Calculated properties

Compound, Case, Method, Remark, "E_seg at the most favorable segregation site, relative to a substitutional site in bulk Al (negative if bound) [eV]"
F segregated at the Σ3 (112)[1-10] symmetric tilt grain boundary in fcc Al, areal solute density 1/0.78 nm⁻², RPBE, the same calculation in r2SCAN missed its lab check, -0.47